Within r2SCAN+rVV10, In3Se4 in Fd-3m is found to have a mass per unit volume of 5.75 g/cm3, a decomposition energy (negative if stable) of 58 meV atom⁻¹, a cohesive energy (E_coh) of 3.29 eV atom⁻¹ and a density of states at the Fermi energy of 0.30 per eV per atom.
Within r²SCAN, Pd5Ag2Sn in I4/mmm is found to have a mass per unit volume of 11.23 g/cm3, a decomposition energy (negative if stable) of -9 meV atom⁻¹, a cohesive energy (E_coh) of 3.98 eV atom⁻¹ and a density of states at the Fermi energy of 0.16 per eV per atom.
YPd2Si2 in I4/mmm was studied in PBEsol, where its mass per unit volume equals 7.15 g/cm3, its decomposition energy (negative if stable) equals -65 meV atom⁻¹ and its density of states at the Fermi energy equals 0.47 per eV per atom.
BaCu2S2 in I41/amd was studied in r²SCAN, where its mass per unit volume equals 4.36 g/cm3, its decomposition energy (negative if stable) equals 49 meV atom⁻¹ and its cohesive energy (E_coh) equals 4.23 eV atom⁻¹.